Crystal & Case & Theory & Remark & Ionization potential [eV] \\
\hline
BiSbSe3 & free-standing 2D crystal, +0.75% biaxial strain in its plane & r2SCAN+D4 & doubtful & 5.96 \\
SiP & sheet, on the lattice of GeP & PBEsol & - & 5.74 \\
HfS2 & free-standing 2D crystal, on the lattice of HfSe2 & HSE06 & - & 7.23 \\
MoSe2 & sheet & MS2 & - & 5.46 \\